| formula | symmetry | method | result |
|---|---|---|---|
| tetragonal Al1 La5 Mg2 | I4/mmm | DFT-r2SCAN | volume per atom 31.6 Å³ per atom |
| rhombohedral O6 Se2 Ti1 | R3 | r2SCAN+rVV10 | average Bader charge of Ti 2.41 e; average Bader charge of Se 2.13 e; average Bader charge of O -1.11 e |
| cubic Al2 Cu1 Pt1 | Fm-3m | DFT-r2SCAN | CIE L* 78; CIELAB a* (+ red, − green) -2; yellowness (b*) 1; chroma in the CIE L*a*b* colour space 2 |
| K2PdO2 | Immm | r2SCAN shifted to the HSE06 gap | refractive index in the long-wavelength limit 1.97; ε_inf 3.89; refractive index at 589 nm 2.03; optical anisotropy Δn in the long-wavelength limit 0.278; birefringence Δn at 589 nm 0.322; Abbe number 23 |
| triclinic C16H10N2OS | P-1 | r2SCAN+rVV10 | mean Bader basin volume V_Bader of C 10.5 Å^3; mean Bader basin volume V_Bader of H 6.2 Å^3; mean Bader basin volume V_Bader of O 14.8 Å^3; mean Bader basin volume V_Bader of N 17.1 Å^3; mean Bader basin volume V_Bader of S 25.5 Å^3 |
| orthorhombic barium zirconium selenide | Pnma | r2SCAN+rVV10 | E_hull 0.0 meV/atom; cohesive energy 5.23 eV/atom; density 5.66 g/cc |
| rhombohedral Al3 Sc2 V1 | R-3m | DFT-r2SCAN | formation energy -0.47 eV/atom |
| triclinic Cr11 Ni1 S16 | P-1 | DFT-r2SCAN | maximum ρλ over the transport axes 154 ×10⁻¹⁶ Ω m²; spin polarization of the current 100 % |
| monoclinic Ag1 Br4 Ca1 | P21/c | r2SCAN+rVV10 | conduction-band effective mass 26.00 m₀ |
| monoclinic Ag2 Ge1 O6 Sc2 | C2/m | DFT-r2SCAN | elastic constant C44 5.3 GPa; elastic constant C55 7.3 GPa; elastic constant C66 81.9 GPa; elastic constant C15 5.9 GPa; elastic constant C25 6.2 GPa; elastic constant C35 22.1 GPa |
| cubic Cu9 S8 | Fm-3m | DFT-r2SCAN | calculated VBM–CBM gap 0.00 eV |
| monoclinic Co1 Cu2 Te3 | C2/m | DFT-r2SCAN | ε2^inter(3 eV) 7.3; ε2^inter(5 eV) 8.1 |
| rhombohedral Fe17 Gd2 N3 | R-3m | DFT-r2SCAN | nitrogen 2p occupation number per atom 4.3; EF-referenced center of mass of the occupied N 2p partial DOS -5.43 eV |
| Gd3Ni6Al2 | Im-3m | DFT-r2SCAN | CIE L* 83; CIELAB a* (+ red, − green) -1; yellowness (b*) 10; chroma in the CIE L*a*b* colour space 10 |
| tetragonal As1 Ni5 Sn1 | P4/mmm | DFT-r2SCAN | volume per atom 12.8 Å³ per atom |
| monoclinic Cr2 Te6 Tl3 U1 | C2/m | r2SCAN+rVV10 | principal EFG component Vzz at the Cr site -0.46 ×10²¹ V/m²; asymmetry parameter η of the Cr EFG tensor 0.16; Cr quadrupolar coupling constant CQ (absolute value) 1.65 MHz; highest Cr NQR frequency 0.829 MHz |
| orthorhombic C1 Cl1 Gd2 N3 | Cmmm | r2SCAN shifted to the HSE06 gap | direct absorption onset at α = 1 μm⁻¹ 3.60 eV; calculated energy difference ΔE (absorption onset minus band gap) 0.75 eV; direct absorption onset at α = 10 μm⁻¹ 4.26 eV; direct absorption coefficient at 589 nm 0.00 per μm; ideal PCE at 0.5 μm absorber thickness (direct transitions only) 1.3 % |
| hexagonal N1 Sn3 Zr5 | P63/mcm | DFT-r2SCAN | 400–700 nm absorption cross section per volume of a sphere in water in the small-particle limit 13 μm²/μm³; 700–1350 nm absorption cross section per volume of a sphere in water in the small-particle limit 5.2 μm²/μm³ |
| hexagonal zirconium disulfide | P63mc | r2SCAN+rVV10 | volume per atom 23.1 Å³ per atom |
| rhombohedral Ag2 Mg1 Y4 Zn1 | R-3m | DFT-r2SCAN | reflectance dip wavelength 470 nm; reflectance at the dip 41 % |
| tetragonal Au2 Ca1 O4 | I41/a | DFT-r2SCAN | average Bader charge of Ca 1.65 e; average Bader charge of Au 1.14 e; average Bader charge of O -0.98 e |
| cubic Cu1 Rh1 Sc1 Y1 | F-43m | DFT-r2SCAN | Drude plasma frequency 5.43 eV; r.m.s. Fermi speed 5.75 ×10⁵ m/s; ρ0λ product 9.91 ×10⁻¹⁶ Ω m² |
| tetragonal Al4 Ge1 Pd3 Sr2 | P-4m2 | DFT-r2SCAN | 4d-projected local density of states at the Fermi level per eV per strontium atom 0.58; 4d-projected local density of states at the Fermi level per eV per palladium atom 0.20; 3p-projected local density of states at the Fermi level per eV per aluminum atom 0.59; 4s-projected local density of states at the Fermi level per eV per germanium atom 0.074; 4p-projected local density of states at the Fermi level per eV per germanium atom 0.20 |
| LaY3Au2 | Pmc21 | DFT-r2SCAN | shear modulus 20.8 GPa; Young's modulus 56.1 GPa; Poisson ratio (ν) 0.35; density 8.07 g/cc; bulk modulus under hydrostatic loading 60.0 GPa; A^U 0.96 |